Computed values

crystal & symmetry & theory & remark & result \\
\hline
Zr$_3$CoNiPdAl$_3$ & P$\bar{6}$, No. 174 & r²SCAN & metallic, and in good metals electrons carry most of the heat & bulk over shear modulus 2.22; longitudinal sound speed 5.97 km/s; transverse sound speed 3.17 km/s; mean sound speed 3.54 km/s; Debye temperature 415 K; minimum lattice thermal conductivity 1.1 W/(m K) \\
CH7N7O4 & P-1 & r2SCAN + SOC & - & r2SCAN gap with the coupling 2.54 eV \\
TaVMoRu & P4mm, No. 99 & r²SCAN & - & field gradient Vzz (Ru) -5.00 ×10²¹ V/m²; field gradient's asymmetry (Ru) 0.00; quadrupole coupling size (Ru) 55.6 MHz; highest NQR line (Ru) 16.7 MHz \\
Zr$_6$MnAg & I4/mmm, No. 139 & r²SCAN & - & mean spins with what they induce (Mn) 2.48 μB \\
Na3PuTi2S6 & C2/m & r²SCAN & - & states at Fermi level with spin-orbit coupling 0.11 per eV per atom \\
CaCr$_2$Al$_{20}$ & Fd$\bar{3}$m, No. 227 & r²SCAN & - & volume 16 Å³/atom \\
LaAu$_2$ & I4$_1$/amd, No. 141 & r²SCAN & - & states at Fermi level with spin-orbit coupling 0.48 per eV per atom \\
Y$_5$IrAg$_4$ & P4/mmm, No. 123 & r²SCAN & - & volume 23 Å³/atom \\
Ba$_3$Sc$_2$Bi$_4$ & C2/m, No. 12 & r2SCAN+rVV10 & - & absorption of a small sphere in water (400 to 700 nm) 11 μm²/μm³; absorption of a small sphere in water (700 to 1350 nm) 3.2 μm²/μm³ \\
K$_2$NaTaTe$_4$ & I$\bar{4}$2m, No. 121 & r2SCAN+rVV10 & - & hole mass (in the ab plane) 0.55 m_e; hole mass (along c) 1.2 m_e \\
RhPt$_2$Zn$_8$ & Immm, No. 71 & r²SCAN & - & width of hyperbolic range 0.00 eV; mean interband ε2 from 800 to 2500 nm 29 \\
CsBaMg2F7 & P4/mmm & r2SCAN shifted to the HSE06 gap & - & onset of direct absorption at 1 per μm 8.53 eV; theoretical onset above band gap 0.13 eV; onset of direct absorption at 10 per μm 10.05 eV; direct absorption at 589 nm 0.00 per μm; efficiency of an ideal solar cell 0.5 μm thick by direct absorption 0.0 % \\
Pd$_6$Sn$_2$Te & P$\bar{6}$2m, No. 189 & r²SCAN & - & nearest neighbours (Pd–Sn) 2.64 Å; nearest neighbours (Pd–Te) 2.73 Å \\
Sr2Zn3Ga2 & C2/m & r²SCAN & - & elastic constant (C11) 74.5 GPa; elastic constant (C12) 24.5 GPa; elastic constant (C13) 23.1 GPa; elastic constant (C22) 100 GPa; elastic constant (C23) 20.4 GPa; elastic constant (C33) 88.3 GPa \\
TlMnAsI$_6$ & P312, No. 149 & r2SCAN+U+rVV10 & - & electron effective mass 0.73 m_e \\
Sc$_7$Zr$_3$ & C2/m, No. 12 & r²SCAN & - & electrons per atom (filled shells, Sc 3d) 1.8; band centre from the Fermi level (filled shells, Sc 3d) -0.95 eV; electrons per atom (filled shells, Zr 4d) 3.3; band centre from the Fermi level (filled shells, Zr 4d) -1.00 eV \\